Calculated properties

Al5In2As7 (#160), In-site Pb (site 1 of 2), on 1 of 6 sublattice sites | HSE06 | calculated gap between filled and empty levels: 0.180 eV
TaTiC (#156) | PET-OMat-S (machine-learned potential) (remark: doubtful: the cell is unstable against strain in DFT) | elastic constant C44: 53.43 GPa | Poisson's ratio (Hill average): 0.302 | longitudinal speed of sound in a polycrystal: 5.461 km/s | transverse speed of sound in a polycrystal: 2.909 km/s | elastic Debye temperature: 405.9 K
Ga4CuNi (#69), Ni-site Zn, on 1 of 4 sublattice sites | GGA-PBEsol | substitution energy: 1.2 eV
ordered GaTe0.5S0.5, 2D sheet | HSEsol | calculated widest gap near the Fermi level: 1.730 eV | calculated gap between filled and empty levels: 1.730 eV
ZnSiO3(010) surface (#30), 3.6 Å slab | r²SCAN | calculated smallest direct gap: 3.131 eV
SnGe3 (Cmcm), (001) surface, 8.3 Å film, hydrogen-capped | HSE06 | calculated smallest direct gap: 1.708 eV
Au8Rh (#139) | vdW-DF3-opt1 | density of states within about 0.2 eV of the Fermi level: 0.507 states/eV per atom
ordered Hg0.25Zn0.75S0.75Te0.25 (#8) | MACE-MPA-0+D3(BJ) (machine-learned potential) | volume: 22 Å³ per atom
CuLaMg (#189) | r²SCAN | density of states within about 0.4 eV of the Fermi level: 0.821 states/eV per atom
LiRhS2 (P-3m1) | rev-vdW-DF2 | shear modulus (Hill average): 41.21 GPa | Young's modulus (Hill average): 104.5 GPa | elastic constant C11: 170.5 GPa | elastic constant C12: 60.93 GPa | elastic constant C13: 42.40 GPa | elastic constant C33: 87.76 GPa
Nb2B3(001) surface (#63), 7.8 Å slab | HSE06 | density of states within about 0.2 eV of the Fermi level: 0.207 states/eV per atom
Al3Pd4Ti(11-20) surface (#166), 8.7 Å slab | HSE12 (remark: doubtful: it includes the strain energy of another functional's geometry) | surface energy: 1.5 J/m²